First-principles data

DFT-r2SCAN gives monoclinic Mg2Pb3S3Se2 in Cm an a of 7.022 Å, a lattice parameter b of 4.054 Å and a length of lattice vector c of 17.11 Å. DFT-r2SCAN predicts that substitutional Zn on the Pd site (site 3 of 4) in keithconnite (Pd20Te7) (1 in every 20 substituted) has a substitutional energy of 0.06 eV. DFT-HSE06 predicts that the (001) facet of triclinic Fe4PdNi7 in P-1 (slab thickness = 12.3 Å) has a magnetic moment of 1.59 μB per atom. DFT-r2SCAN gives a neutral P vacancy (site 1 of 3) in InAl5P3Sb3 in P3m1 (48-atom cell, from the pure elements) (remark: doubtful) a formation energy E_f of 3.49 eV.